{"formula": "V2SSe2Te", "sg": "P3m1", "xc": "rVV10", "volume [Å³/atom]": 21.8}
{"formula": "Al4GeNi", "sg": "P4/mmm, #123", "xc": "PBEsol", "volume [Å³/atom]": 16.7}